According to HSE06, the Ga_{As}-V_{As} complex in GaAs (charge 0, spin 1/2, about C1 symmetry, nucleus: Ga with 4 Ga at 2.41 to 2.58 Å, part of the defect and with the most spin) (remark: the isotropic part lacks core polarization) has a Fermi contact term for ⁶⁹Ga of -56.6 MHz and a ⁶⁹Ga anisotropic hyperfine parameter b (A∥ = a + 2b) of 72.7 MHz.